{"compound": "YFe(AsO4)2", "space_group": "I-4m2", "method": "r2SCAN+U and HSE06", "largest shear thickness coupling k2 [%]": 5.9, "largest clamped film e31f [C/m²]": 1.11, "largest harvesting figure [GPa]": 5.3}
{"compound": "Ag2Se4W", "space_group": "I-42m, tetragonal", "method": "r2SCAN+rVV10 and r2SCAN", "largest shear thickness coupling k2 [%]": 0.4, "largest clamped film e31f [C/m²]": 0.06, "largest harvesting figure [GPa]": 0.06}
{"compound": "B4CeClH2O8", "space_group": "Cc, monoclinic", "method": "r2SCAN+U and HSE06", "largest shear thickness coupling k2 [%]": 1.4, "largest clamped film e31f [C/m²]": 0.22, "largest harvesting figure [GPa]": 0.69}
{"compound": "Ba3As2P", "space_group": "P-62m", "method": "r2SCAN+rVV10 and r2SCAN", "largest shear thickness coupling k2 [%]": 0.1, "largest clamped film e31f [C/m²]": 0.07, "largest harvesting figure [GPa]": 0.05}
{"compound": "GeHfNi", "space_group": "F-43m, cubic", "method": "r²SCAN", "largest shear thickness coupling k2 [%]": 1.5, "largest clamped film e31f [C/m²]": 0.56, "largest harvesting figure [GPa]": 1.6}
{"compound": "INbSe", "space_group": "R3m, rhombohedral", "method": "r2SCAN+rVV10 and HSE06", "largest shear thickness coupling k2 [%]": 0.1, "largest clamped film e31f [C/m²]": 0.03, "largest harvesting figure [GPa]": 0.01}
{"compound": "MgO6Sc2Sn", "space_group": "R3, rhombohedral", "method": "r²SCAN", "largest shear thickness coupling k2 [%]": 0.3, "largest clamped film e31f [C/m²]": 0.35, "largest harvesting figure [GPa]": 0.97}
{"compound": "Cu4Se4Zr", "space_group": "I-42m, tetragonal", "method": "r²SCAN", "largest shear thickness coupling k2 [%]": 0.1, "largest clamped film e31f [C/m²]": 0.10, "largest harvesting figure [GPa]": 0.11}
{"compound": "HfMg2O6Sn", "space_group": "R3, rhombohedral", "method": "r²SCAN", "largest shear thickness coupling k2 [%]": 0.9, "largest clamped film e31f [C/m²]": 0.59, "largest harvesting figure [GPa]": 2.9}
{"compound": "CuO5TiZr", "space_group": "P2_12_12_1, orthorhombic", "method": "r2SCAN and HSE06", "largest shear thickness coupling k2 [%]": 0.1, "largest clamped film e31f [C/m²]": 0.22, "largest harvesting figure [GPa]": 0.23}
{"compound": "SrCu2(BO3)2", "space_group": "I-42m", "method": "r2SCAN and HSE06", "largest shear thickness coupling k2 [%]": 0.1, "largest clamped film e31f [C/m²]": 0.04, "largest harvesting figure [GPa]": 0.03}
{"compound": "FeIrO6Sr", "space_group": "P312, trigonal", "method": "r2SCAN+U and PBEsol+U", "largest shear thickness coupling k2 [%]": 1.9, "largest clamped film e31f [C/m²]": 0.60, "largest harvesting figure [GPa]": 1.3}
{"compound": "Li3Nb4O12", "space_group": "P1, triclinic", "method": "r2SCAN and HSE06", "largest shear thickness coupling k2 [%]": 55.5, "largest clamped film e31f [C/m²]": 5.32, "largest harvesting figure [GPa]": 44.2}
{"compound": "O4PdV", "space_group": "I4_1md, tetragonal", "method": "r2SCAN+U and HSE06", "largest shear thickness coupling k2 [%]": 0.3, "largest clamped film e31f [C/m²]": 0.53, "largest harvesting figure [GPa]": 1.7}
{"compound": "BeCdSe2", "space_group": "Pmn2_1, orthorhombic", "method": "r²SCAN", "largest shear thickness coupling k2 [%]": 0.5, "largest clamped film e31f [C/m²]": 0.17, "largest harvesting figure [GPa]": 0.33}
{"compound": "O4TeZn", "space_group": "Pnc2, orthorhombic", "method": "r²SCAN", "largest shear thickness coupling k2 [%]": 1.0, "largest clamped film e31f [C/m²]": 0.28, "largest harvesting figure [GPa]": 0.56}
{"compound": "AsLa3S6", "space_group": "Cmc2_1, orthorhombic", "method": "r2SCAN+rVV10 and r2SCAN", "largest shear thickness coupling k2 [%]": 2.7, "largest clamped film e31f [C/m²]": 0.29, "largest harvesting figure [GPa]": 0.68}
{"compound": "In3AlN4", "space_group": "Cm", "method": "r²SCAN", "largest shear thickness coupling k2 [%]": 6.4, "largest clamped film e31f [C/m²]": 0.93, "largest harvesting figure [GPa]": 7.7}
{"compound": "6H-SeZn", "method": "r²SCAN", "largest shear thickness coupling k2 [%]": 0.0, "largest clamped film e31f [C/m²]": 0.03, "largest harvesting figure [GPa]": 0.01}
{"compound": "AsPPt", "space_group": "P2_13, cubic", "method": "r²SCAN", "largest shear thickness coupling k2 [%]": 0.0, "largest clamped film e31f [C/m²]": 0.01, "largest harvesting figure [GPa]": 0}
{"compound": "N10Si7Sr", "space_group": "Pc, monoclinic", "method": "r²SCAN", "largest shear thickness coupling k2 [%]": 0.9, "largest clamped film e31f [C/m²]": 0.68, "largest harvesting figure [GPa]": 2.9}
{"compound": "KVO2(SO4)", "space_group": "P212121", "method": "r²SCAN", "largest shear thickness coupling k2 [%]": 0.5, "largest clamped film e31f [C/m²]": 0.09, "largest harvesting figure [GPa]": 0.11}
{"compound": "Ba2BiCa2SSb", "space_group": "I4mm, tetragonal", "method": "r2SCAN+rVV10 and r2SCAN", "largest shear thickness coupling k2 [%]": 0.0, "largest clamped film e31f [C/m²]": 0.01, "largest harvesting figure [GPa]": 0}
{"compound": "Al2SSe2", "space_group": "Imm2, orthorhombic", "method": "r2SCAN+rVV10 and r2SCAN", "largest shear thickness coupling k2 [%]": 4.7, "largest clamped film e31f [C/m²]": 0.24, "largest harvesting figure [GPa]": 0.9}